Computed values

We ran DFT (PBEsol) on Sn₆Au₃NiPd₂ (110) in C2/m (thickness t = 8.1 Å) and found that its work function is 4.46 eV.

When Sn₂Ag₄Se₅ (101̄1) in R3̄m (thickness t = 3.6 Å) is calculated with DFT (r2SCAN), the work function is 5.55 eV.

We ran DFT (r2SCAN) on Cl at the Se position (ClSe) in a sheet of gallium selenide (1 in every 18 substituted) (remark: doubtful) and found that its work function is 3.65 eV.

We ran DFT (PBEsol) on AlNiCa (010) in Pbcm (thickness t = 15.0 Å) and found that its work function is 3.11 eV.